DFT results

Li2TaNb5O16 (P1, triclinic) by LDA (remark: doubtful: it includes the strain energy of another functional's geometry) → ΔHf -3.07 eV/atom
LuTaSe4 (P2/c) by BEEF-vdW → lowest zone-center optical phonon frequency (negative if imaginary) 29.00 cm⁻¹
YTiIr2Al (I-4m2, tetragonal) by HSE06 → calculated energy band gap 0.00 eV
LiAgIn2S4 (I-4) by r2SCAN → static dielectric constant ε0 8.4
InAl3N3P (Pm, monoclinic) by PET-OMAD-S (machine-learned potential) → V/N 13.7 Å³ per atom
Zr3CuZn2 (P4/mmm, tetragonal) by WC → density of electronic states g(E) within roughly 0.2 eV on either side of the Fermi level 0.803 states/eV per atom
BaCrSO (P2_1/m, monoclinic) by CHGNet 0.3.0 (machine-learned potential) → V/N 21.3 Å³ per atom
Lu3ScS8 (P1, triclinic), on the lattice of YLu3S8 by PBEsol → calculated Eg^dir 1.840 eV
CsInCl2 (C2/c) by PET-OMat-S (machine-learned potential) (remark: doubtful: it relaxed to a cell whose proportions differ from the given one's by over 8%) → V/N 40.7 Å³ per atom
SrLaAu2P2 (P-3m1, trigonal) by PET-MAD-S 1.6 (machine-learned potential) → lowest zone-center optical phonon frequency (negative if imaginary) 61.18 cm⁻¹
GeSi5 (I-4m2, tetragonal), -1% uniaxial strain along [110] by PBEsol → lowest zone-center optical phonon frequency (negative if imaginary) 105.6 cm⁻¹, lattice thermal conductivity at 300 K, averaged over x, y and z 54.55 W m⁻¹ K⁻¹, lattice thermal conductivity perpendicular to the c axis at 300 K 59.97 W m⁻¹ K⁻¹, lattice thermal conductivity (κxx + κyy + κzz)/3 at 300 K with one isotope per element 59.53 W m⁻¹ K⁻¹
VCr2 (I4/mmm, tetragonal) by LDA → ΔHf -0.11 eV/atom
rock-salt tantalum carbide, +4.5% uniaxial strain along [110] by PBEsol → calculated energy band gap 0.00 eV
PdGa2 (Fm-3m, cubic) by MACE-MPA-0 (machine-learned potential) → bulk modulus K 76 GPa
Li2GaAlO4 (I-4) by r2SCAN → ΔHf -2.57 eV/atom
M'-LuTaO4 (P2/c), -2.4% biaxial strain in the (100) plane by HSE06 → calculated Eg^dir 5.943 eV